DFT results

* trigonal VNb2CN2 [No. 164]: MACE-MPA-0 (machine-learned potential) Hill shear modulus 132.9 GPa, E_Hill 342.9 GPa, second-order elastic constant C11 444.6 GPa, second-order elastic constant C12 202.4 GPa, second-order elastic constant C13 195.6 GPa, second-order elastic constant C33 383.4 GPa